Calculated properties

Compound & Space group & System & Method & Remark & Defect formation energy [eV] \\
\hline
Ir6CrTi & P-6m2 & neutral carbon interstitial defect, 24-atom simulation cell, with respect to the elemental phases & optB88-vdW & doubtful: it includes the strain energy of another functional's geometry & 2.4 \\
NbTaC2 & R-3m & neutral carbon-site vacancy (next to 6 Nb), 32-atom simulation cell, with respect to the elemental phases & PET-OMat-S (machine-learned potential) & - & -0.2 \\